First-principles data

With hybrid DFT (HSE06), we obtain for ordered CdPtSi<sub>0.5</sub>Ge<sub>0.5</sub> (Pmc2<sub>1</sub>) a D(E) averaged from about 0.4 eV below to about 0.4 eV above E<sub>F</sub> of 0.245 states/eV per atom.

Calculations on the (100) surface of Ag2CuSnSe4 (I-42m) (14.2 Å film) with hybrid DFT (HSE06) yield a vacuum work function of 5.34 eV.

With DFT (PBEsol), we obtain for SrRh2Zn (R-3m) (remark: without LO-TO splitting) a highest phonon wavenumber at q = 0 (without LO–TO splitting) of 245 cm-1.

With DFT (r2SCAN), we obtain for a Br-for-Sb substitution (BrSb) in AlSb (F-43m) (1 in 16) an energy of substitution of 2.05 eV.

With DFT (r2SCAN), we obtain for Cu3Sn (P63/mmc) a heat of formation of 0.02 eV per atom. In the lab, Cu3Sn (ε) shows a formation enthalpy of -30 kJ/mol.

Calculations on a C-for-B substitution (CB) in SrIr<sub>2</sub>B<sub>2</sub> (Fddd) (1 in 12) with DFT (r2SCAN) yield an energy of substitution of 1.64 eV.

With r²SCAN+rVV10, we obtain for Sc2Cu4Ga3Al (P-4m2) a D(E) averaged from about 0.4 eV below to about 0.4 eV above E<sub>F</sub> of 0.479 states/eV per atom.

With DFT (PBEsol), we obtain for the (100) Na<sub>2</sub>AgAsS<sub>4</sub> surface (I-4) (7.0 Å film) a VBM depth below vacuum of 5.81 eV.

With BEEF-vdW, we obtain for a (0001) slab of V (about 11 Å thick) a calculated E<sub>g</sub> of 0.00 eV.

With optB88-vdW, we obtain for a neutral Sb vacancy defect (VSb) (next to 1 Ga and 3 In) in ordered In<sub>0.75</sub>Ga<sub>0.25</sub>P<sub>0.5</sub>Sb<sub>0.5</sub> (Pm) (32-atom cell) a D(E) averaged from about 0.4 eV below to about 0.4 eV above E<sub>F</sub> of 0.151 states/eV per atom.

With rVV10, we obtain for a 2D slab of Y<sub>2</sub>OBr<sub>2</sub> (C2/m) (2 layers) a cleaving energy of 0.29 J/m^2.

With AM05, we obtain for an Ag-for-Rh substitution (AgRh) in ScRhPtSn (I-4m2) (1 in 8) (remark: doubtful: it includes the strain energy of another functional's geometry) an energy of substitution of 1.28 eV.

With PET-MAD-S 1.6 (machine-learned potential), we obtain for BaCaCdPAs (Cmc2<sub>1</sub>) an average volume per atom of 27.5 Å^3/atom.

Calculations on Ni<sub>2</sub>Pd<sub>4</sub>Ge<sub>3</sub> (Amm2) with DFT (PBEsol) yield a heat of formation of -0.43 eV per atom.

With PET-OMat-S (machine-learned potential), we obtain for a Re-for-Cd substitution (ReCd) in chalcopyrite CdGeP<sub>2</sub> (I-42d) (1 in 10) an energy of substitution of 1.84 eV.

With DFT (PBEsol), we obtain for the neutral As self-interstitial (As<sub>i</sub>) in BaSr<sub>8</sub>As<sub>6</sub> (R-3) (30-atom cell, from the pure elements) an E<sub>f</sub> of 0.54 eV.